When Cu3AsS4 (space group Pmn21) is calculated with r2SCAN+rVV10, the magnetic moment is 0.00 μB per atom.
We ran r²SCAN on Bi2TiO5 (space group Cmc2_1) and found that its density-of-states mass of the electrons is 0.59 mₑ, its density-of-states mass of the holes is 2.51 mₑ, its electrons' least distance to the next band, among the states near their edge is 0.48 eV, its electron mass in the lightest direction is 0.46 mₑ, its electron mass in the heaviest direction is 0.89 mₑ and its distance from the electrons' edge to the other spin's is 0.00 eV.
We ran r²SCAN on Nb6RhAu (space group Pm-3) and found that its bulk modulus is 203 GPa.
We ran r²SCAN on the (33-1) surface of MgBe2Te3 (space group Cc) and found that its surface energy is 0.38 J/m².
When cubic double perovskite Ba2CaMoO6 is calculated with HSE, the calculated band gap is 3.46 eV.
When NaSr4Ge3 (space group I4/mcm) is calculated with r²SCAN (remark: the magnetic order is undecided), the largest atomic moment is 0.04 μB, the magnetisation is 0.02 T and the size of the spin polarisation at Fermi level is 54 %.
We ran r2SCAN+rVV10 on Cu2TeS2 (space group C2/m) and found that its ratio of the second-greatest to the greatest of the three principal plasma energies is 0.86, its share of sunlight that a flat surface absorbs is 51 %, its transmittance of daylight through a film 200 nm thick is 0.00 %, its plasmonic quality −ε1/ε2 at 555 nm is 0.23, its reflectance at 555 nm is 53 % and its contrast of the reflectance between polarisations at 555 nm is 48 points.
When Na2ZnSiTe4 (space group I-42m) is calculated with r²SCAN, the formation energy is -0.62 eV per atom.
We ran r2SCAN+U on BaMo2(PO4)3 (space group Cc) and found that its lead of parallel spins over the best other order is -3 meV per magnetic atom.
We ran r2SCAN+DMFT at 600 K with no U on the anions and a fixed double counting on RbMn2Se4 (space group P2/m) (double counting: fixed, bands: r2scan, kelvin: 600) and found that its resistivity's change with a tenth of the assumed scattering rate is 7 %, its paramagnet's power factor at 600 K by DMFT is 5.0 μW/(cm K²) and its paramagnet's electronic thermal conductivity at 600 K by DMFT is 2.1 W/(m K).
When Fe13Zn3(110) surface (space group Pm-3m) is calculated with r²SCAN, the surface energy is 2.19 J/m².
When GaS2 (space group P-1) (temperature: 900, bands: hse06, carriers: electrons, doping: 19) is calculated with r2SCAN's bands fitted to HSE06's (with spin-orbit coupling), the band gap of the bands used, in HSE06 with spin-orbit coupling is 2.15 eV.